Calculated properties

Task: estimate the r2SCAN+DMFT on the frontier bands at 600 K, paramagnetic result for orthorhombic CaVO3 (Pnma) (bands: r2scan, kelvin: 600).
Answer: calculated electronic gap of the paramagnetic phase from dynamical mean-field theory applied to the frontier bands 0.0 eV

Q: What does r2SCAN+DMFT on the frontier bands at 600 K, paramagnetic give for cubic SrVO3 (Pm-3m) (bands: r2scan, kelvin: 600)?
A: The calculated electronic gap of the paramagnetic phase from dynamical mean-field theory applied to the frontier bands is 0.0 eV.